First-principles data

Formula & Space group & Theory & Result \\
\hline
Bi$_8$In$_3$Nb$_4$NiO$_{28}$ & P1 & r²SCAN & volume 14 Å³/atom \\
FeMn$_5$ & P4/mmm & r²SCAN & volume 14 Å³/atom \\
As$_4$MgSi$_2$Zn & I-4 & r2SCANh & computed band gap 1.9 eV \\
(111) cubic Laves phase Al$_2$Sr surface & - & r²SCAN & surface energy 0.8 J/m2 \\
Hf$_3$Si & P4$_2$/n & r²SCAN & shear modulus 73 GPa; Young's modulus 186 GPa \\
ferroelectric Bi$_2$O$_9$SrTa$_2$ & - & r2SCAN+rVV10 & bulk modulus 84 GPa \\
florenskyite (FePTi) & - & r²SCAN & density 5.93 g/cm³; energy above competing phases 16 meV/atom; cohesive energy 5.23 eV/atom; states at Fermi level 0.57 per eV per atom \\
Ca3HoPd4 & Im-3m & r²SCAN & volume 21 Å³/atom \\
(001) Ca$_4$Mg$_3$ surface & I4/mmm & r²SCAN & surface energy 0.5 J/m2 \\
Ga$_8$Pd$_{16}$RuZr$_7$ & Fm-3m & r²SCAN & volume 16 Å³/atom \\
(121) HfSi$_4$TiZr$_4$ surface & P4/m & r²SCAN & surface energy 2.0 J/m2 \\
CrO$_7$SbY$_2$ & Imma & r²SCAN & shear modulus 112 GPa; Young's modulus 281 GPa \\